DFT results

MnNi3Te2Se2 (Cmm2, #35) | MACE-MPA-0 (machine-learned potential) | transverse wave speed cT in a polycrystalline solid: 1.749 km/s | Debye temperature (elastic): 210.7 K
Ba2Ca3Ag2 (C2/m), (110) surface, 8.4 Å film | MS0 (remark: doubtful: it includes the strain energy of another functional's geometry) | specific surface energy: 0.49 J m-2
CsHgTlCl6 (P312, #149), (11-20) surface, d_slab = 3.4 Å | N12-SX | calculated band-gap energy: 4.26 eV
MgPd2As (Cmcm), (001) surface, 14.4 Å film | LDA (remark: doubtful: it includes the strain energy of another functional's geometry) | specific surface energy: 1.68 J m-2
K2Ag2GeS4 (Fddd, #70) | GGA-PBEsol | ΔEf: -0.69 eV per atom
ZrNi3S3 (R-3, #148) | GGA-PBEsol | average DOS within approximately ±0.4 eV of the Fermi level: 0.749 states/eV per atom | spin polarization around the Fermi energy: -7.71 % | maximum spin magnetic moment on a single atom: 0.197 Bohr magnetons
ScZrS (P4/nmm, #129), (100) surface, d_slab = 7.2 Å | AM05 | E_vac − EF: 2.82 eV
Ag3TeS3 (P21/m, #11), neutral tellurium-on-silver antisite defect (TeAg) (5-fold site), 28-atom host supercell, chemical potentials taken from the elemental phases | GGA-PBEsol | defect formation energy: 0.35 eV
MoReS2Te2 (Imm2, #44), (110) surface, d_slab = 10.0 Å | GGA-PBEsol | electron affinity: 4.57 eV
Ir3Ni (P-6m2, #187) | HSE | calculated band-gap energy: 0.00 eV
UPb2 (Cmmm, #65), (100) surface, d_slab = 9.0 Å | HLE17 (remark: doubtful) | magnetic moment per atom: 0.03 μB/atom
Hf2Ta3Nb3C8 (C2/m, #12), nitrogen substitutional on carbon (NC) (next to 1 Hf, 2 Nb and 3 Ta), 12.5% N substitution | r²SCAN | average DOS within approximately ±0.4 eV of the Fermi level: 0.280 states/eV per atom
wolframite-type ScNbO4, lead substitutional on scandium (PbSc), substituted fraction x = 1/4 | GGA-PBEsol | substitution energy E_sub: 7.53 eV
Ir3Pt (P4/mmm, #123), neutral platinum vacancy (VPt), 48-atom supercell | HSE12 | average DOS within approximately ±0.4 eV of the Fermi level: 0.714 states/eV per atom
Ta5Mo4 (P-3m1), Hf substituting for Ta (site 3 of 3), 1 in 20 | GGA-PBEsol | average DOS within approximately ±0.4 eV of the Fermi level: 0.814 states/eV per atom
Zn3CuO4 (Pm-3m) | GGA-PBEsol | ΔEf: -1.16 eV per atom
LaScO3 (P21/m) | LDA (remark: doubtful: it includes the strain energy of another functional's geometry) | ΔEf: -3.83 eV per atom
Zn4SiGe3O12 (Cm) | PBEsol0 (remark: doubtful: it includes the strain energy of another functional's geometry) | energy relative to the composition-weighted average of ZnSiO3 and ZnGeO3 in their Ibam forms: 3.201 meV per atom
BaSrAl4O8 (P-31m, #162), neutral aluminum vacancy (VAl), 42-atom supercell | r2SCAN+D3(BJ)-ATM | total magnetic moment per cell: 3 Bohr magnetons | maximum spin magnetic moment on a single atom: 0.706 Bohr magnetons
MnRh2S4 (I41/amd, #141), aluminum substitutional on rhodium (AlRh), substituted fraction x = 1/8 | GGA-PBEsol | total magnetic moment per cell: 0.000 Bohr magnetons | maximum spin magnetic moment on a single atom: 3.685 Bohr magnetons
Zr4NiCu (P4/mcc, #124) | GGA-PBEsol | wavenumber of the lowest-lying optical phonon at the Brillouin zone centre (negative if imaginary): 83.57 1/cm
V2Ir3Zn (P4/mmm, #123), (101) surface, d_slab = 10.7 Å | HSEsol | calculated band-gap energy: 0.00 eV
Sc2SiSe (R-3m, #166) | HSE12s | average DOS within approximately ±0.2 eV of the Fermi level: 0.148 states/eV per atom
RbKPtTe2 (Imm2), neutral Rb vacancy, 40-atom cell | HSE (remark: doubtful) | total magnetic moment per cell: 1 Bohr magnetons